DFT results

compound & symmetry & theory & result \\
\hline
La2CuFeO6 & R-3, No. 148 & hybrid DFT (HSE06) & calculated least direct gap 1.85 eV \\
MnRhO4 & P21/c & r²SCAN+U & mean Bader charge (Mn) 2.05 e; mean Bader charge (Rh) 1.73 e; mean Bader charge (O) -0.94 e \\